Relaxed structures from a DFT study of Si on C's site at the C core of the basal 90° Shockley partial in SiC (P63mc)

They can include metastable forms and reference structures, such as a clean host or a free molecule. Learned potentials proposed many of the starting structures, and made any amorphous part.

The defect in the dipole's cell (C447Si449, charge -2), relaxed in r2SCAN:
896
Lattice="19.5527 -20.1928 -1.5565 17.7566 20.1928 1.5522 0 0 12.3107" pbc="T T T"
C 8.886 -5.511 -0.058
Si 8.921 -2.544 -0.119
C 17.574 -17.967 -0.017
Si 19.367 -17.341 -0.011
C 19.456 -15.448 -0.013
Si 15.945 -14.798 -0.012
Si 21.245 -14.826 -0.015
C 15.977 -12.906 -0.012
C 21.291 -12.919 -0.014
Si 14.213 -12.279 -0.011
Si 19.519 -12.29 -0.013
Si 24.857 -12.305 -0.02
C 14.207 -10.404 -0.012
C 19.523 -10.395 -0.012
C 24.866 -10.393 -0.015
Si 12.432 -9.795 -0.013
Si 17.745 -9.768 -0.011
Si 23.084 -9.753 -0.013
Si 28.431 -9.756 -0.016
C 12.412 -7.921 -0.018
C 17.721 -7.874 -0.01
C 23.075 -7.842 -0.01
C 28.44 -7.828 -0.01
Si 8.882 -7.361 -0.033
Si 14.173 -7.287 -0.01
Si 19.49 -7.242 -0.009
Si 24.856 -7.196 -0.01
Si 30.231 -7.203 -0.017
C 14.133 -5.411 -0.006
C 19.438 -5.351 -0.007
C 24.829 -5.284 -0.004
C 30.258 -5.289 -0.021
Si 10.657 -4.909 -0.016
Si 5.403 -4.819 -0.02
Si 15.879 -4.75 -0.005
Si 21.204 -4.706 -0.009
Si 32.077 -4.689 -0.012
Si 26.619 -4.617 0.03
C 10.673 -3.082 -0.007
C 5.483 -2.93 -0.018
C 15.785 -2.86 0.003
C 21.092 -2.811 -0.011
C 32.158 -2.786 -0.017
Si 14.002 -2.254 0.006
Si 3.78 -2.238 0.009
Si 19.273 -2.198 -0.005
Si 24.646 -2.115 0.012
Si 30.371 -2.108 -0.029
C 13.827 -0.363 0.042
C 19.064 -0.313 -0.002
C 36.002 -0.307 -0.007
C 26.565 -2.685 0.09
C 4.043 -0.349 0.066
Si 5.927 0.245 0.108
Si 12.042 0.245 0.083
Si 27.169 0.536 0.369
C 8.042 -3.088 1.422
Si 9.386 0.324 1.379
Si 25.081 0.532 1.403
C 20.225 -17.981 1.529
Si 22.03 -17.362 1.53
C 22.119 -15.464 1.526
C 16.808 -15.433 1.525
Si 18.587 -14.812 1.524
Si 23.919 -14.847 1.52
C 13.331 -12.885 1.528
C 18.631 -12.913 1.526
C 23.96 -12.933 1.52
Si 16.864 -12.285 1.526
Si 22.184 -12.294 1.524
C 11.551 -10.415 1.527
C 16.863 -10.399 1.527
C 22.192 -10.391 1.526
C 27.54 -10.401 1.522
Si 9.775 -9.814 1.525
Si 15.088 -9.78 1.528
Si 20.41 -9.762 1.527
Si 25.759 -9.75 1.524
C 9.764 -7.95 1.515
C 15.064 -7.896 1.527
C 20.391 -7.861 1.529
C 25.76 -7.828 1.529
Si 11.531 -7.335 1.53
Si 16.826 -7.258 1.53
Si 22.167 -7.225 1.529
Si 27.547 -7.185 1.534
C 6.242 -5.477 1.519
C 11.511 -5.477 1.538
C 16.775 -5.373 1.533
C 22.12 -5.33 1.531
C 27.555 -5.267 1.546
Si 8.016 -4.92 1.483
Si 13.243 -4.789 1.532
Si 18.53 -4.727 1.532
Si 23.894 -4.674 1.533
Si 29.381 -4.656 1.532
C 2.878 -2.875 1.539
C 13.172 -2.897 1.544
C 18.421 -2.834 1.535
C 23.78 -2.781 1.536
C 29.451 -2.76 1.532
Si 6.362 -2.366 1.535
Si 11.396 -2.313 1.533
Si 16.621 -2.217 1.543
Si 21.944 -2.175 1.533
Si 33.112 -2.174 1.526
C 1.333 -0.319 1.547
C 21.697 -0.292 1.531
C 33.355 -0.285 1.499
Si 19.899 0.327 1.541
Si 35.153 0.337 1.52
Si 29.925 0.396 1.524
C 3.348 2.194 1.547
C 8.955 2.178 1.478
C 19.724 2.221 1.542
Si 5.174 2.798 1.54
Si 10.755 2.787 1.531
Si 16.155 2.823 1.546
Si 21.469 2.863 1.54
Si 31.858 2.891 1.541
C 5.249 4.702 1.534
C 10.694 4.682 1.533
C 16.07 4.715 1.543
C 21.397 4.749 1.545
C 31.924 4.778 1.542
Si 7.053 5.32 1.513
Si 12.473 5.327 1.539
Si 17.839 5.355 1.543
Si 28.43 5.453 1.548
C 7.083 7.241 1.527
C 12.449 7.235 1.541
C 17.8 7.25 1.543
C 23.119 7.28 1.547
C 28.429 7.318 1.543
Si 10.657 7.86 1.538
Si 16.014 7.87 1.543
Si 21.342 7.883 1.544
Si 26.654 7.91 1.549
C 10.658 9.778 1.541
C 16.006 9.765 1.544
C 21.327 9.76 1.542
C 26.645 9.771 1.539
Si 14.227 10.404 1.543
Si 19.556 10.394 1.543
Si 24.868 10.376 1.54
C 24.863 12.242 1.536
C 14.248 12.308 1.546
C 19.567 12.283 1.544
Si 16.036 12.929 1.545
Si 21.342 12.894 1.542
C 16.09 14.821 1.548
C 21.383 14.775 1.543
Si 17.884 15.448 1.548
Si 27.66 -2.092 1.606
C 11.175 -0.416 1.603
C 16.413 -0.331 1.564
Si 3.14 0.305 1.563
Si 14.597 0.287 1.592
C 14.384 2.181 1.553
C 30.082 2.287 1.557
C 24.91 2.385 1.551
Si 26.664 2.988 1.602
C 26.667 4.844 1.573
Si 23.149 5.401 1.551
C 17.995 17.341 1.553
Si 16.248 17.995 1.551
C 28.154 -0.24 1.736
C 6.74 -0.53 1.762
C 8.257 -0.532 2.528
Si 8.803 -2.362 2.924
C 8.879 -5.5 3.036
Si 24.687 -2.119 3.044
C 30.816 -0.251 3.014
C 24.412 -0.237 3.001
Si 22.558 0.359 3.049
Si 32.559 0.361 3.049
Si 7.927 2.763 2.999
C 7.948 4.672 3.04
C 17.57 -17.966 3.063
Si 19.36 -17.342 3.063
C 19.453 -15.447 3.065
Si 15.954 -14.788 3.065
Si 21.242 -14.822 3.064
C 15.983 -12.9 3.067
C 21.289 -12.918 3.062
Si 14.215 -12.282 3.068
Si 19.518 -12.289 3.065
Si 24.856 -12.305 3.058
C 14.21 -10.408 3.067
C 19.522 -10.395 3.066
C 24.866 -10.392 3.063
Si 12.436 -9.801 3.067
Si 17.744 -9.768 3.067
Si 23.084 -9.754 3.065
Si 28.432 -9.754 3.063
C 12.419 -7.933 3.064
C 17.72 -7.875 3.068
C 23.075 -7.842 3.067
C 28.44 -7.827 3.073
Si 8.884 -7.355 3.053
Si 14.175 -7.286 3.065
Si 19.49 -7.243 3.068
Si 24.857 -7.197 3.068
Si 30.231 -7.204 3.074
C 14.135 -5.409 3.067
C 19.437 -5.353 3.071
C 24.831 -5.288 3.069
C 30.259 -5.289 3.083
Si 5.399 -4.825 3.067
Si 10.616 -4.839 3.054
Si 15.877 -4.748 3.072
Si 21.202 -4.707 3.07
Si 32.083 -4.697 3.073
Si 26.621 -4.62 3.075
C 5.48 -2.948 3.076
C 10.571 -2.944 3.061
C 15.778 -2.855 3.079
C 21.086 -2.816 3.071
C 32.177 -2.805 3.077
C 26.573 -2.688 3.078
Si 3.771 -2.248 3.079
Si 13.987 -2.247 3.087
Si 19.271 -2.199 3.075
Si 30.409 -2.112 3.069
C 3.959 -0.352 3.106
C 13.721 -0.364 3.144
C 19.056 -0.315 3.075
C 35.989 -0.305 3.071
Si 5.751 0.245 3.14
Si 0.491 0.324 3.088
Si 17.259 0.312 3.089
C 6.061 2.139 3.068
C 11.665 2.125 3.093
C 17.072 2.206 3.083
C 22.354 2.246 3.08
C 32.707 2.253 3.074
C 27.525 2.374 3.148
Si 13.455 2.786 3.093
Si 18.826 2.843 3.079
Si 24.071 2.928 3.101
Si 34.485 2.87 3.075
Si 29.277 2.994 3.091
C 13.379 4.686 3.081
C 18.743 4.731 3.081
C 24.032 4.799 3.1
C 29.302 4.848 3.082
Si 9.756 5.291 3.068
Si 15.158 5.337 3.083
Si 20.502 5.372 3.082
Si 25.785 5.44 3.107
Si 31.076 5.432 3.081
C 9.762 7.218 3.076
C 15.125 7.24 3.082
C 20.464 7.26 3.083
C 25.772 7.307 3.092
Si 7.979 7.871 3.07
Si 13.335 7.864 3.082
Si 18.684 7.877 3.082
Si 23.996 7.899 3.086
Si 29.316 7.914 3.083
C 13.331 9.77 3.083
C 18.671 9.763 3.082
C 23.982 9.764 3.081
Si 11.551 10.422 3.081
Si 16.896 10.399 3.082
Si 22.209 10.383 3.081
C 11.566 12.345 3.084
C 16.915 12.295 3.084
C 22.21 12.26 3.08
Si 18.695 12.916 3.084
Si 23.982 12.854 3.075
Si 13.363 12.952 3.083
C 13.407 14.85 3.084
C 18.747 14.804 3.086
Si 20.531 15.425 3.084
Si 15.216 15.466 3.086
C 15.32 17.362 3.087
Si 18.901 17.98 3.092
Si 11.846 0.221 3.193
Si 27.876 0.562 3.443
Si 8.305 0.219 4.324
C 8.049 -3.008 4.51
Si 29.967 0.537 4.471
C 8.781 2.089 4.514
C 20.221 -17.978 4.603
Si 22.027 -17.355 4.606
C 22.117 -15.46 4.6
C 16.807 -15.436 4.605
Si 18.588 -14.812 4.606
Si 23.914 -14.846 4.593
C 13.328 -12.893 4.607
C 18.63 -12.913 4.605
C 23.958 -12.932 4.596
Si 16.864 -12.284 4.606
Si 22.183 -12.294 4.601
C 11.552 -10.416 4.605
C 16.862 -10.398 4.606
C 22.192 -10.391 4.604
C 27.539 -10.4 4.599
Si 9.776 -9.816 4.602
Si 15.088 -9.777 4.605
Si 20.411 -9.761 4.605
Si 25.759 -9.748 4.602
C 9.767 -7.954 4.59
C 15.063 -7.893 4.606
C 20.393 -7.859 4.606
C 25.759 -7.826 4.607
Si 11.529 -7.326 4.593
Si 16.825 -7.258 4.607
Si 22.17 -7.221 4.607
Si 27.542 -7.176 4.612
C 6.252 -5.469 4.598
C 11.507 -5.461 4.587
C 16.774 -5.372 4.61
C 22.127 -5.324 4.608
C 27.533 -5.243 4.624
Si 8.016 -4.871 4.564
Si 13.249 -4.799 4.605
Si 18.53 -4.726 4.61
Si 23.905 -4.668 4.606
Si 29.337 -4.605 4.609
C 2.874 -2.871 4.617
C 13.184 -2.918 4.614
C 18.418 -2.834 4.613
C 23.814 -2.766 4.599
C 29.336 -2.633 4.605
Si 11.415 -2.365 4.628
Si 6.361 -2.301 4.61
Si 16.619 -2.217 4.618
Si 21.957 -2.173 4.602
Si 33.121 -2.174 4.607
C 1.341 -0.32 4.634
C 16.417 -0.33 4.626
C 21.7 -0.293 4.579
C 33.352 -0.285 4.604
Si 14.608 0.289 4.643
Si 19.901 0.327 4.601
Si 35.15 0.339 4.614
Si 25.119 0.387 4.6
C 3.355 2.191 4.629
C 14.4 2.183 4.625
C 19.721 2.22 4.616
C 24.956 2.285 4.632
C 30.14 2.387 4.62
Si 10.675 2.689 4.602
Si 5.188 2.79 4.626
Si 16.163 2.826 4.622
Si 21.463 2.864 4.617
Si 31.893 2.934 4.617
C 10.653 4.625 4.612
C 5.252 4.696 4.614
C 16.074 4.716 4.62
C 21.395 4.75 4.621
C 26.665 4.831 4.649
C 31.942 4.806 4.618
Si 7.056 5.313 4.592
Si 12.451 5.299 4.617
Si 17.842 5.356 4.62
Si 23.142 5.413 4.627
Si 28.43 5.443 4.631
C 7.083 7.237 4.607
C 12.438 7.219 4.618
C 17.801 7.251 4.621
C 23.116 7.287 4.625
C 28.429 7.312 4.624
Si 10.654 7.86 4.615
Si 16.015 7.871 4.62
Si 21.34 7.887 4.622
Si 26.655 7.909 4.627
C 10.657 9.778 4.619
C 16.006 9.765 4.621
C 21.326 9.762 4.621
C 26.645 9.769 4.618
Si 14.228 10.406 4.621
Si 19.555 10.394 4.621
Si 24.869 10.377 4.619
C 24.865 12.246 4.614
C 14.248 12.312 4.622
C 19.567 12.282 4.622
Si 16.036 12.93 4.623
Si 21.341 12.893 4.62
C 16.089 14.822 4.624
C 21.38 14.772 4.621
Si 17.884 15.45 4.624
C 17.993 17.346 4.629
Si 16.243 17.996 4.627
Si 27.382 -2.065 4.673
C 6.561 -0.404 4.692
Si 3.154 0.302 4.656
Si 26.669 2.97 4.674
C 11.028 -0.533 4.831
C 26.892 -0.233 4.798
C 9.485 -0.547 5.51
Si 8.968 -2.383 5.981
C 17.574 -17.967 6.139
Si 19.366 -17.342 6.145
C 19.456 -15.449 6.143
Si 15.945 -14.799 6.144
Si 21.244 -14.826 6.141
C 15.977 -12.906 6.144
C 21.291 -12.919 6.142
Si 14.212 -12.279 6.144
Si 19.519 -12.29 6.143
Si 24.855 -12.303 6.134
C 14.207 -10.404 6.143
C 19.523 -10.395 6.144
C 24.865 -10.391 6.14
Si 12.432 -9.794 6.143
Si 17.746 -9.768 6.144
Si 23.083 -9.753 6.142
Si 28.431 -9.755 6.139
C 12.413 -7.919 6.14
C 17.721 -7.874 6.145
C 23.075 -7.842 6.145
C 28.44 -7.828 6.146
Si 8.883 -7.356 6.124
Si 14.173 -7.284 6.145
Si 19.491 -7.242 6.146
Si 24.856 -7.196 6.146
Si 30.231 -7.203 6.138
C 8.887 -5.506 6.099
C 14.131 -5.407 6.148
C 19.439 -5.351 6.147
C 30.258 -5.289 6.134
Si 10.642 -4.886 6.14
Si 5.398 -4.819 6.132
Si 15.877 -4.749 6.15
Si 21.204 -4.706 6.146
Si 32.077 -4.689 6.143
C 5.468 -2.939 6.128
C 21.093 -2.811 6.144
C 32.158 -2.786 6.138
Si 19.275 -2.198 6.149
Si 30.372 -2.108 6.126
C 24.235 -0.261 6.104
C 35.997 -0.308 6.145
C 30.637 -0.218 6.079
Si 22.493 0.35 6.129
Si 32.494 0.372 6.125
C 11.687 2.125 6.142
Si 7.936 2.733 6.095
C 7.952 4.658 6.126
Si 9.755 5.29 6.145
Si 7.98 7.874 6.146
C 24.83 -5.284 6.152
Si 26.619 -4.617 6.185
C 10.649 -3.054 6.151
C 15.779 -2.858 6.156
C 26.566 -2.685 6.245
Si 13.992 -2.253 6.16
Si 3.769 -2.239 6.159
Si 24.647 -2.115 6.167
C 13.792 -0.364 6.182
C 4.015 -0.348 6.213
C 19.069 -0.312 6.15
Si 11.992 0.23 6.225
Si 0.479 0.326 6.159
Si 17.259 0.311 6.162
C 6.083 2.145 6.177
C 17.071 2.205 6.161
C 22.345 2.246 6.152
C 32.696 2.254 6.154
C 27.515 2.353 6.226
Si 13.465 2.797 6.153
Si 18.827 2.841 6.158
Si 24.065 2.932 6.154
Si 29.271 2.945 6.175
Si 34.479 2.864 6.155
C 13.383 4.691 6.155
C 18.743 4.729 6.159
C 24.029 4.801 6.159
C 29.295 4.818 6.168
Si 15.16 5.339 6.156
Si 20.502 5.371 6.161
Si 25.786 5.439 6.181
Si 31.068 5.419 6.159
C 9.762 7.218 6.152
C 15.126 7.241 6.158
C 20.464 7.26 6.161
C 25.771 7.306 6.168
Si 13.335 7.862 6.155
Si 18.684 7.877 6.16
Si 23.996 7.899 6.164
Si 29.316 7.914 6.161
C 13.333 9.767 6.158
C 18.671 9.763 6.16
C 23.983 9.765 6.159
Si 11.553 10.418 6.158
Si 16.896 10.398 6.16
Si 22.21 10.386 6.159
C 11.571 12.334 6.162
C 16.914 12.295 6.161
C 22.214 12.265 6.158
Si 13.365 12.95 6.163
Si 18.694 12.917 6.161
Si 23.989 12.86 6.153
C 13.413 14.846 6.166
C 18.745 14.804 6.162
Si 20.529 15.427 6.162
Si 15.218 15.465 6.164
C 15.326 17.361 6.167
Si 18.898 17.981 6.171
Si 5.878 0.248 6.262
Si 27.17 0.536 6.525
Si 9.4 0.224 7.329
C 8.058 -3.025 7.526
Si 8.024 -4.875 7.617
Si 25.081 0.532 7.559
C 8.966 2.119 7.566
C 20.225 -17.982 7.686
Si 22.031 -17.364 7.687
C 22.12 -15.465 7.682
C 16.809 -15.433 7.681
Si 18.588 -14.813 7.681
Si 23.92 -14.848 7.675
C 13.33 -12.885 7.683
C 18.631 -12.913 7.682
C 23.961 -12.934 7.676
Si 16.864 -12.285 7.681
Si 22.184 -12.295 7.68
C 11.551 -10.415 7.682
C 16.863 -10.4 7.682
C 22.192 -10.391 7.681
C 27.539 -10.402 7.677
Si 9.775 -9.813 7.68
Si 15.088 -9.78 7.682
Si 20.41 -9.762 7.683
Si 25.759 -9.75 7.68
C 9.766 -7.949 7.668
C 15.065 -7.896 7.681
C 20.391 -7.861 7.684
C 25.76 -7.828 7.684
Si 11.53 -7.326 7.683
Si 16.827 -7.259 7.684
Si 22.167 -7.225 7.684
Si 27.547 -7.185 7.69
C 6.251 -5.46 7.671
C 11.507 -5.462 7.689
C 16.776 -5.373 7.686
C 22.12 -5.33 7.686
C 27.555 -5.267 7.701
Si 13.243 -4.787 7.687
Si 18.531 -4.727 7.686
Si 23.894 -4.674 7.689
Si 29.382 -4.656 7.687
C 2.871 -2.878 7.691
C 13.169 -2.896 7.699
C 18.423 -2.835 7.688
C 23.78 -2.781 7.691
C 29.451 -2.76 7.688
Si 6.344 -2.368 7.666
Si 11.393 -2.307 7.687
Si 16.623 -2.217 7.693
Si 21.944 -2.175 7.688
Si 33.112 -2.174 7.682
C 1.316 -0.32 7.698
C 16.417 -0.33 7.704
C 21.697 -0.293 7.686
C 33.355 -0.285 7.655
Si 3.113 0.306 7.708
Si 14.606 0.287 7.724
Si 19.9 0.328 7.695
Si 35.153 0.337 7.676
Si 29.926 0.395 7.68
C 3.34 2.194 7.7
C 14.387 2.181 7.702
C 19.725 2.221 7.697
C 30.082 2.287 7.712
C 24.91 2.385 7.706
Si 5.165 2.804 7.687
Si 10.753 2.767 7.671
Si 16.156 2.824 7.699
Si 21.469 2.863 7.695
Si 31.858 2.89 7.697
C 5.245 4.707 7.687
C 10.69 4.67 7.686
C 16.07 4.715 7.697
C 21.397 4.749 7.7
C 26.666 4.844 7.729
C 31.924 4.778 7.698
Si 7.047 5.329 7.657
Si 12.47 5.321 7.694
Si 17.84 5.355 7.698
Si 23.149 5.401 7.706
Si 28.43 5.453 7.703
C 7.08 7.247 7.678
C 12.447 7.232 7.696
C 17.8 7.25 7.698
C 23.119 7.28 7.703
C 28.429 7.318 7.699
Si 10.656 7.86 7.692
Si 16.014 7.87 7.698
Si 21.343 7.885 7.7
Si 26.654 7.91 7.704
C 10.657 9.778 7.696
C 16.006 9.764 7.699
C 21.328 9.762 7.698
C 26.644 9.771 7.696
Si 14.227 10.403 7.699
Si 19.556 10.394 7.698
Si 24.868 10.378 7.696
C 24.865 12.246 7.691
C 14.248 12.308 7.701
C 19.568 12.283 7.699
Si 16.035 12.929 7.701
Si 21.342 12.894 7.697
C 16.089 14.821 7.703
C 21.38 14.773 7.697
Si 17.883 15.448 7.703
C 17.992 17.341 7.707
Si 16.245 17.995 7.705
Si 27.66 -2.092 7.762
C 11.153 -0.417 7.751
Si 26.663 2.988 7.757
C 6.666 -0.526 7.855
C 28.154 -0.24 7.892
C 8.169 -0.505 8.505
Si 8.781 -2.329 9.075
Si 7.926 2.777 9.11
C 17.571 -17.967 9.219
Si 19.362 -17.343 9.221
C 19.454 -15.448 9.221
Si 15.954 -14.788 9.221
Si 21.243 -14.824 9.22
C 15.983 -12.9 9.222
C 21.29 -12.919 9.218
Si 14.215 -12.282 9.223
Si 19.518 -12.29 9.221
Si 24.858 -12.307 9.213
C 14.21 -10.407 9.222
C 19.523 -10.395 9.222
C 24.867 -10.393 9.219
Si 12.435 -9.8 9.22
Si 17.745 -9.769 9.222
Si 23.085 -9.754 9.22
Si 28.431 -9.755 9.219
C 12.42 -7.932 9.214
C 17.72 -7.875 9.223
C 23.075 -7.843 9.223
C 28.44 -7.828 9.228
Si 8.883 -7.348 9.201
Si 14.176 -7.288 9.218
Si 19.49 -7.243 9.223
Si 24.857 -7.197 9.224
Si 30.231 -7.204 9.23
C 8.877 -5.491 9.174
C 14.138 -5.412 9.217
C 19.437 -5.353 9.226
C 24.831 -5.288 9.224
C 30.26 -5.289 9.239
Si 5.398 -4.824 9.219
Si 10.612 -4.827 9.209
Si 15.88 -4.749 9.225
Si 21.202 -4.708 9.225
Si 32.083 -4.697 9.229
Si 26.621 -4.62 9.23
C 5.476 -2.947 9.221
C 10.563 -2.924 9.219
C 15.786 -2.857 9.23
C 21.086 -2.816 9.226
C 32.177 -2.805 9.233
C 26.573 -2.688 9.234
Si 3.762 -2.252 9.229
Si 13.999 -2.248 9.236
Si 19.271 -2.2 9.229
Si 24.686 -2.119 9.199
Si 30.409 -2.112 9.225
C 3.917 -0.357 9.248
C 19.055 -0.315 9.227
C 30.816 -0.251 9.169
C 35.988 -0.305 9.229
C 24.411 -0.237 9.157
Si 0.489 0.323 9.247
Si 17.257 0.311 9.239
Si 22.557 0.359 9.205
Si 32.559 0.361 9.205
C 6.053 2.135 9.209
C 11.672 2.123 9.236
C 17.07 2.205 9.237
C 22.353 2.246 9.236
C 32.708 2.253 9.23
Si 13.458 2.789 9.243
Si 18.825 2.843 9.234
Si 34.486 2.87 9.231
Si 29.277 2.994 9.247
C 7.947 4.682 9.17
C 13.38 4.688 9.235
C 18.742 4.73 9.236
C 29.302 4.848 9.238
Si 9.757 5.291 9.218
Si 15.159 5.338 9.237
Si 20.502 5.372 9.238
Si 31.076 5.432 9.237
C 9.763 7.218 9.23
C 15.125 7.241 9.237
C 20.464 7.26 9.238
C 25.771 7.307 9.247
Si 7.979 7.87 9.224
Si 13.335 7.863 9.237
Si 18.684 7.877 9.237
Si 23.996 7.899 9.241
Si 29.315 7.914 9.238
C 13.331 9.769 9.238
C 18.671 9.763 9.237
C 23.983 9.766 9.236
Si 11.551 10.422 9.236
Si 16.896 10.398 9.237
Si 22.21 10.387 9.236
C 11.566 12.345 9.24
C 16.914 12.295 9.239
C 22.214 12.266 9.235
Si 18.694 12.916 9.238
Si 23.988 12.865 9.23
Si 13.363 12.952 9.238
C 13.407 14.85 9.24
C 18.745 14.803 9.24
Si 20.528 15.424 9.237
Si 15.216 15.466 9.241
C 15.321 17.362 9.242
Si 18.894 17.98 9.245
C 13.762 -0.362 9.265
Si 5.686 0.238 9.257
Si 11.918 0.225 9.304
C 27.525 2.374 9.303
Si 24.071 2.927 9.256
C 24.032 4.799 9.256
Si 25.785 5.44 9.262
Si 27.876 0.562 9.598
Si 8.157 0.329 10.21
C 8.025 -3.044 10.647
Si 29.967 0.537 10.627
C 8.765 2.155 10.636
Si 23.919 -14.85 10.75
C 9.766 -7.951 10.741
Si 11.53 -7.329 10.743
C 11.512 -5.466 10.734
Si 8.005 -4.892 10.703
C 21.697 -0.293 10.735
Si 10.68 2.692 10.744
Si 7.061 5.307 10.743
C 20.225 -17.979 10.759
Si 22.033 -17.357 10.764
C 22.121 -15.462 10.756
C 16.807 -15.436 10.76
Si 18.588 -14.812 10.761
C 13.328 -12.893 10.762
C 18.63 -12.913 10.76
C 23.961 -12.935 10.751
Si 16.864 -12.284 10.761
Si 22.184 -12.295 10.756
C 11.552 -10.415 10.759
C 16.862 -10.398 10.761
C 22.193 -10.392 10.759
C 27.539 -10.403 10.755
Si 9.775 -9.814 10.755
Si 15.088 -9.778 10.76
Si 20.411 -9.762 10.76
Si 25.76 -9.749 10.758
C 15.063 -7.894 10.76
C 20.393 -7.86 10.762
C 25.759 -7.827 10.762
Si 16.825 -7.258 10.762
Si 22.17 -7.222 10.762
Si 27.542 -7.176 10.767
C 6.243 -5.479 10.752
C 16.775 -5.373 10.765
C 22.126 -5.324 10.763
C 27.533 -5.243 10.78
Si 13.258 -4.806 10.758
Si 18.53 -4.727 10.765
Si 23.904 -4.668 10.762
Si 29.337 -4.605 10.764
C 2.88 -2.871 10.775
C 13.207 -2.933 10.765
C 18.42 -2.835 10.768
C 23.813 -2.766 10.754
C 29.336 -2.633 10.76
Si 11.448 -2.374 10.777
Si 6.358 -2.303 10.753
Si 16.622 -2.218 10.772
Si 21.955 -2.173 10.758
Si 33.122 -2.174 10.763
Si 27.382 -2.065 10.828
C 6.518 -0.402 10.793
C 1.343 -0.321 10.795
C 16.422 -0.332 10.779
C 33.353 -0.285 10.761
Si 3.158 0.299 10.818
Si 14.617 0.287 10.793
Si 19.897 0.326 10.757
Si 35.152 0.339 10.772
Si 25.118 0.387 10.756
C 3.361 2.187 10.786
C 14.397 2.183 10.779
C 19.719 2.22 10.772
C 24.956 2.285 10.788
C 30.14 2.387 10.775
Si 5.194 2.783 10.781
Si 16.161 2.825 10.777
Si 21.462 2.864 10.772
Si 31.893 2.934 10.773
Si 26.669 2.97 10.83
C 10.656 4.628 10.763
C 5.257 4.691 10.768
C 16.074 4.716 10.775
C 21.394 4.75 10.776
C 26.664 4.831 10.804
C 31.942 4.806 10.773
Si 12.453 5.301 10.771
Si 17.841 5.356 10.775
Si 23.142 5.413 10.782
Si 28.43 5.443 10.787
C 7.085 7.233 10.76
C 12.44 7.221 10.773
C 17.801 7.251 10.776
C 23.116 7.287 10.78
C 28.429 7.312 10.779
Si 10.655 7.861 10.77
Si 16.015 7.871 10.775
Si 21.34 7.887 10.777
Si 26.655 7.909 10.782
C 10.658 9.778 10.774
C 16.006 9.765 10.776
C 21.326 9.763 10.775
C 26.645 9.77 10.772
Si 14.228 10.406 10.776
Si 19.555 10.394 10.776
Si 24.869 10.379 10.773
C 24.865 12.249 10.768
C 14.248 12.312 10.777
C 19.566 12.282 10.776
Si 16.036 12.93 10.778
Si 21.341 12.894 10.775
C 16.089 14.822 10.78
C 21.379 14.773 10.775
Si 17.884 15.45 10.78
C 17.993 17.346 10.786
Si 16.243 17.995 10.784
C 11.276 -0.525 10.903
C 26.892 -0.233 10.953
Si 9.551 -0.475 11.604
C 30.637 -0.218 12.234
C 24.234 -0.261 12.259
Si 0.486 0.325 12.32
Si 17.252 0.309 12.323
Si 22.491 0.35 12.285
Si 32.493 0.372 12.28
C 6.097 2.14 12.337
C 11.684 2.131 12.303
C 17.068 2.204 12.318
C 22.344 2.246 12.307
C 32.696 2.254 12.309
Si 7.941 2.738 12.258
Si 13.465 2.802 12.31
Si 18.825 2.84 12.314
Si 24.065 2.932 12.309
Si 29.271 2.945 12.33
Si 34.479 2.864 12.31
C 7.956 4.66 12.285
C 13.385 4.695 12.311
C 18.742 4.728 12.315
C 24.029 4.801 12.314
C 29.295 4.818 12.324
Si 9.759 5.293 12.3
Si 15.162 5.34 12.312
Si 20.502 5.37 12.316
Si 25.785 5.439 12.336
Si 31.068 5.419 12.314
C 9.764 7.219 12.307
C 15.127 7.242 12.313
C 20.464 7.259 12.316
C 25.771 7.306 12.323
Si 7.981 7.87 12.302
Si 13.336 7.864 12.311
Si 18.684 7.876 12.315
Si 23.995 7.899 12.318
Si 29.316 7.915 12.315
C 13.333 9.768 12.313
C 18.67 9.763 12.315
C 23.983 9.765 12.313
Si 11.553 10.418 12.313
Si 16.896 10.399 12.315
Si 22.209 10.384 12.314
C 11.572 12.334 12.317
C 16.915 12.296 12.317
C 22.211 12.261 12.313
Si 13.365 12.949 12.319
Si 18.695 12.917 12.316
Si 23.984 12.854 12.309
C 13.413 14.846 12.322
C 18.747 14.805 12.318
Si 20.531 15.427 12.318
Si 15.219 15.465 12.32
C 15.327 17.361 12.323
Si 18.902 17.98 12.329
C 27.515 2.353 12.381
